AlTi(BO3)2 (space group R-3), temperature: 300 by Boltzmann equation in r²SCAN+U -> average frequency-normalised phonon broadening at room temperature from r2SCAN+U Boltzmann transport calculations 0.70 %, proportion of κ_lat due to intermode phonon tunnelling at room temperature (Boltzmann transport, r²SCAN+U) 1.17 %
Cs2KGaOS2 (space group P21/c), (010) surface by r2SCAN meta-GGA -> surface formation energy 0.28 J m⁻²